{"compound": "Bi2FeAlO6", "space_group": "R3, No. 146", "method": "DFT-PBE", "formation energy [eV atom⁻¹]": -1.60}
{"compound": "TaZn", "space_group": "Fd-3m, No. 227", "method": "DFT-r2SCAN", "formation energy [eV atom⁻¹]": -0.03}
{"compound": "LiCuAs", "space_group": "P4/nmm, No. 129", "method": "r2SCAN+rVV10", "formation energy [eV atom⁻¹]": -0.31}
{"compound": "CuAlS2", "space_group": "P3m1, No. 156", "method": "DFT-r2SCAN", "formation energy [eV atom⁻¹]": -0.83}
{"compound": "N2S3Br", "space_group": "P-1, No. 2", "method": "r2SCAN+D4", "formation energy [eV atom⁻¹]": 0.35}
{"compound": "Ti3Mo2As4", "space_group": "Cm, No. 8", "method": "DFT-r2SCAN", "formation energy [eV atom⁻¹]": -0.74}
{"compound": "KCu2Se2", "space_group": "I4/mmm, No. 139", "method": "r2SCAN+rVV10", "formation energy [eV atom⁻¹]": -0.64}
{"compound": "Sr3B4O6F6", "space_group": "C2, No. 5", "method": "DFT-HSE06", "formation energy [eV atom⁻¹]": -3.23}
{"compound": "ReMn", "space_group": "Pm-3m, No. 221", "method": "DFT-r2SCAN", "formation energy [eV atom⁻¹]": 0.08}
{"compound": "SiNH", "space_group": "Pca21, No. 29", "method": "DFT-PBE", "formation energy [eV atom⁻¹]": -0.62}
{"compound": "MnO(OH)", "space_group": "Pmn21, No. 31", "method": "r2SCAN+rVV10", "formation energy [eV atom⁻¹]": -1.73, "observed": "MnO(OH) (monoclinic, P21/c): formation enthalpy -1.5 eV/atom (298 K)"}
{"compound": "NaSrBi", "space_group": "F-43m, No. 216", "method": "r2SCAN+rVV10", "formation energy [eV atom⁻¹]": -0.85}